## orthorhombic RuFeP$_2$ (space group Pmc2$_1$, no. 26)
hybrid DFT (HSE06) results
theoretical E$_g$: 0.0 eV

## triclinic InGaSe$_2$Te$_2$ (space group P1, no. 1)
HSEsol results
theoretical E$_g$: 1.4 eV

## orthorhombic bromine monochloride (space group Cmcm, no. 63)
mTASK results
theoretical E$_g$: 2.7 eV

## trigonal Nb$_2$W$_3$Mo$_4$(11$\bar{2}$0) slab (space group P$\bar{3}$m1, no. 164), 8.9 Å film
hybrid DFT (HSE06) results
theoretical E$_g$: 0.0 eV

## NiAs-type BaO (space group P63/mmc)
WC results
theoretical E$_g$: 2.5 eV
lab value: BaO (cubic, Fm-3m): band gap 3.8 eV (300 K)

## tetragonal Zr$_4$Pd$_4$In$_2$BiSb (space group I$\bar{4}$, no. 82)
TASK results
theoretical E$_g$: 0.6 eV

## monoclinic Tl$_5$BiTe$_4$(010) slab (space group C2/m, no. 12), 9.0 Å film
DFT (r2SCAN) results
theoretical E$_g$: 1.0 eV

## tetragonal V$_2$PdAuNi$_8$ (space group P$\bar{4}$m2, no. 115)
DFT (PBEsol) results
theoretical E$_g$: 0.0 eV